{"compound": "orthorhombic BaBr2", "method": "r2SCAN+rVV10", "heat of formation [eV atom⁻¹]": -2.56, "experiment": "formation enthalpy -180.4 kcal/mol (298 K)"}